perovskite SrTiO3 with 1 Y for Ti and 1 F for O in 8 formula units, lowest arrangement found, stress-free, space group P1, pseudocubic axes a ≤ b ≤ c / r2SCAN+rVV10 (remark: not checked against measurements; omits the quantum motion that keeps real SrTiO3 non-polar; includes local shifts around the defects) / average polar displacement of Ti along a 0.073 Å / mean Ti polar displacement ⟨ub⟩ 0.087 Å / polar displacement parallel to c averaged over titanium sites 0.085 Å
rutile TiO2 with 2 Y_Ti and 1 V_O per 8-f.u. cell, min-energy config. found, (001) film, +2% biaxial strain, SG Imm2, ideal rutile axes, a ≤ b / r2SCAN+rVV10 (remark: not checked against measurements; undoped rutile TiO2 comes out much too soft; includes local shifts around the defects) / average polar displacement of Ti along a 0.081 Å / mean Ti polar displacement ⟨ub⟩ 0.081 Å / polar displacement parallel to c averaged over titanium sites 0.000 Å / formal-charge ionic polarization 8.5 μC/cm²